Calculated properties

double perovskite TaLuCa₂O₆
functional: hybrid DFT (HSE06)
calculated least direct gap: 5.69 eV

Re₂Mn₂Sr₃O₁₂ in P2₁
functional: r2SCAN+U
calculated least direct gap: 0.86 eV

AuCs₂Br in P4/mmm
functional: hybrid DFT (HSE06)
calculated least direct gap: 3.20 eV

Li2CdSnS4 in Pmn21
functional: hybrid DFT (HSE06)
calculated least direct gap: 3.07 eV
experimental value: band gap 3.26 eV (orthorhombic)